| formula | symmetry | theory | result |
|---|---|---|---|
| B2 Fe5 Sc2 Zn1 | P4/mbm | DFT (r2SCAN) | Bader volume averaged over Sc sites 9.8 Å³; Bader volume averaged over Fe sites 13.0 Å³; Bader volume averaged over Zn sites 14.6 Å³; Bader volume averaged over B sites 10.0 Å³ |
| As1 Cu5 Pd6 | Immm | DFT (r2SCAN) | Bader volume averaged over Pd sites 15.5 Å³; Bader volume averaged over Cu sites 11.2 Å³; Bader volume averaged over As sites 13.6 Å³ |
| Au2 Zn5 | C2/c | DFT (r2SCAN) | Bader volume averaged over Au sites 22.7 Å³; Bader volume averaged over Zn sites 13.6 Å³ |
| Au1 Mg5 | Cmcm | DFT (r2SCAN) | Bader volume averaged over Mg sites 15.9 Å³; Bader volume averaged over Au sites 47.8 Å³ |